Calculated properties

La₆Ge₃N₂ (No. 139) by r²SCAN => mean Bader charge on lanthanum atoms 1.56 e, mean Bader charge on germanium atoms -1.94 e, mean Bader charge on nitrogen atoms -1.77 e